Calculated properties

AgCuMg2 in P4/mmm | DFT (r2SCAN) | ρ × λ (worst axis): 9.57 ×10⁻¹⁶ Ω m²
Zr4GeP2 in Cmcm | DFT (r2SCAN) | ρ × λ (worst axis): 51.1 ×10⁻¹⁶ Ω m²
Ga3Ni4Sc2Zn in P-4m2 | DFT (r2SCAN) | ρ × λ (worst axis): 24.5 ×10⁻¹⁶ Ω m²
RhRu5Ta2 in Pbam | DFT (r2SCAN) | ρ × λ (worst axis): 7.71 ×10⁻¹⁶ Ω m²
AuIn4Y5 in P4/mmm | DFT (r2SCAN) | ρ × λ (worst axis): 20.7 ×10⁻¹⁶ Ω m² | transport spin polarization: -5 %
BiIn6La in Cmmm | DFT (r2SCAN) | ρ × λ (worst axis): 15.0 ×10⁻¹⁶ Ω m²
Ni9Al3C in P4/mmm | DFT (r2SCAN) | ρ × λ (worst axis): 30.4 ×10⁻¹⁶ Ω m²
HfZrCu2Ga2 in P-6m2 | DFT (r2SCAN) | ρ × λ (worst axis): 51.4 ×10⁻¹⁶ Ω m²
Sc5Al in P4/mmm | DFT (r2SCAN) | ρ × λ (worst axis): 110 ×10⁻¹⁶ Ω m² | transport spin polarization: 35 %
CSc4 in P-3m1 | DFT (r2SCAN) | ρ × λ (worst axis): 294 ×10⁻¹⁶ Ω m² | transport spin polarization: -25 %
Al4Ni2Sc in Pnma | DFT (r2SCAN) | ρ × λ (worst axis): 47.0 ×10⁻¹⁶ Ω m²
Al2Ni4Zr3 in C2/m | DFT (r2SCAN) | ρ × λ (worst axis): 23.1 ×10⁻¹⁶ Ω m²
Mo4W in I4/m | DFT (r2SCAN) | ρ × λ (worst axis): 7.35 ×10⁻¹⁶ Ω m²
CMn2Si2Zr2 in C2/m | DFT (r2SCAN) | ρ × λ (worst axis): 32.9 ×10⁻¹⁶ Ω m²
Sc3Sn2Zr in Cmmm | DFT (r2SCAN) | ρ × λ (worst axis): 38.2 ×10⁻¹⁶ Ω m² | transport spin polarization: 14 %
S6SiTa3 in P63/mcm | DFT (r2SCAN) | ρ × λ (worst axis): 155 ×10⁻¹⁶ Ω m²
CrCu2Pt3 in Cmmm | DFT (r2SCAN) | ρ × λ (worst axis): 28.7 ×10⁻¹⁶ Ω m²
Ta5CrFe4 in P4/mmm | DFT (r2SCAN) | ρ × λ (worst axis): 21.7 ×10⁻¹⁶ Ω m² | transport spin polarization: 34 %
Ba4CuPt3 in Pmm2 | DFT (r2SCAN) | ρ × λ (worst axis): 47.3 ×10⁻¹⁶ Ω m²
Sc6Ru2Al in Immm | DFT (r2SCAN) | ρ × λ (worst axis): 39.4 ×10⁻¹⁶ Ω m²
Ni6GaAs in P4/mmm | DFT (r2SCAN) | ρ × λ (worst axis): 26.1 ×10⁻¹⁶ Ω m² | transport spin polarization: 8 %
Ag3Bi3InSe8 in R-3m | r²SCAN+rVV10 | ρ × λ (worst axis): 38.7 ×10⁻¹⁶ Ω m²
Au2Cu9Pt in P4/mmm | DFT (r2SCAN) | ρ × λ (worst axis): 13.8 ×10⁻¹⁶ Ω m²
Ni5Ti3 in P4/mmm | DFT (r2SCAN) | ρ × λ (worst axis): 36.4 ×10⁻¹⁶ Ω m²
Ti3Te4 in C2/m | r²SCAN+rVV10 | ρ × λ (worst axis): 124 ×10⁻¹⁶ Ω m² | transport spin polarization: 2 %
Ni2TaGa in P63/mmc | DFT (r2SCAN) | ρ × λ (worst axis): 27.8 ×10⁻¹⁶ Ω m² | transport spin polarization: 16 %
Cs2Mg5Sn3 in I4/mmm | DFT (r2SCAN) | ρ × λ (worst axis): 411 ×10⁻¹⁶ Ω m²
As2NdNi2 in I4/mmm | DFT (r2SCAN) | ρ × λ (worst axis): 17.2 ×10⁻¹⁶ Ω m²
CoMnP2 in P21/m | DFT (r2SCAN) | ρ × λ (worst axis): 41.3 ×10⁻¹⁶ Ω m²
CoPd2Sn4 in R-3m | DFT (r2SCAN) | ρ × λ (worst axis): 45.9 ×10⁻¹⁶ Ω m²
CoTi6N3 in P21/m | DFT (r2SCAN) | ρ × λ (worst axis): 48.7 ×10⁻¹⁶ Ω m²
Ir2SnZn in I4/mmm | DFT (r2SCAN) | ρ × λ (worst axis): 15.5 ×10⁻¹⁶ Ω m²